Task: estimate the DFT (LDA) result for a neutral Al-site vacancy (V_{Al}) (next to 2 Al) in monoclinic Ca5Al4 [C2/m, no. 12] (supercell of 36 atoms, under aluminum-rich conditions) (remark: doubtful: it includes the strain energy of another functional's geometry).
Answer: ΔEf 1.0 eV

Task: estimate the DFT-PBEsol result for a neutral B-site vacancy (V_{B}) in hexagonal CaLaPt2Ni6B2 [P6/mmm, no. 191] (vs. pure elements, 36 atoms/cell).
Answer: ΔEf 2.2 eV

Task: estimate the DFT-HSE06 result for the neutral Al self-interstitial (Al_{i}) in trigonal Ga7AlN6P2 [P3m1, no. 156] (vs. pure elements, 48 atoms/cell) (remark: doubtful: it includes the strain energy of another functional's geometry).
Answer: ΔEf 1.0 eV

Task: estimate the DFT-r2SCAN result for a neutral Zr-on-Al antisite (Zr_{Al}) (14-fold site) in monoclinic ZrFe4Al8 [C2/m, no. 12] (vs. pure elements, 26 atoms/cell).
Answer: ΔEf 0.6 eV

Q: What does r²SCAN+SOC give for a neutral Ba-site vacancy (V_{Ba}) (next to 9 Ba, 1 In and 3 Mg) in orthorhombic Ba6Mg2In [Fmmm, no. 69] (vs. pure elements, 27 atoms/cell) (remark: doubtful: it includes the strain energy of another functional's geometry)?
A: The ΔEf is 1.5 eV.

Q: What does DFT-PBEsol give for a neutral Cd-site vacancy (V_{Cd}) (site 1 of 4) in monoclinic Cd4SeTe3 [Pc, no. 7] (vs. pure elements, 32 atoms/cell) (remark: doubtful)?
A: The ΔEf is 2.6 eV.

Task: estimate the DFT-PBEsol result for a neutral Pd-site vacancy (V_{Pd}) (site 1 of 5) in tetragonal ZrPd12Bi3 [P4/mmm, no. 123] (vs. pure elements, 32 atoms/cell).
Answer: ΔEf 2.3 eV

Task: estimate the DFT-PBEsol result for a neutral Pt-on-Ge antisite (5-fold site) in GdPt2Ge2 [P4/nmm] (30-atom cell, from the pure elements).
Answer: ΔEf 1.4 eV